DFT results

formula  symmetry  case  theory  result
RbTlSc2Te4  #187  -  GAM  elastic-constant Debye temperature T_D 170.0 K
BaAg2ZnSb  #44  -  HSE06  calculated E_g 0.00 eV
Cd3Zn5S4Se4  #156  -  Stillinger-Weber (force field)  V/N 23.0 Å³ per atom
Ba2Mg4PbSn3  #115  -  PET-OMat-S (machine-learned potential)  bulk modulus 35 GPa
MoCl6  #162  pressure: 2 GPa  PET-OMat-S+D3(BJ) (machine-learned potential)  V/N 22.4 Å³ per atom
NiP  #62  lattice parameters set to RuP values  PBEsol  density of states N(E) averaged over approximately E_F ± 0.4 eV 0.579 states/eV per atom
MnFeSe2  P-4m2  -  rev-vdW-DF2  density of states N(E) averaged over approximately E_F ± 0.2 eV 0.873 states/eV per atom; Fermi velocity averaged over the Fermi surface 2.357 10⁵ m/s; near-E_F spin polarization 6.94 %; largest on-site spin moment 1.649 μB
scheelite-type KTcO4  I41/a  -  rSCAN  average electron effective mass 2.66 m0
C6Br2N4S2  #14  pressure: 6 GPa  HSE06+D3  calculated lowest direct bandgap 1.642 eV
TaMoAsP  #44  +0.75% [100] uniaxial strain  PBEsol  V/N 15.7 Å³ per atom
Cs2CrClBr5  I4mm  +2.4% biaxial strain in the (001) plane, other dimensions held  SOGGA  calculated E_g 0.00 eV
SiH4  #217  -  RPA@r²SCAN  formation energy from the elements 0.00 eV/atom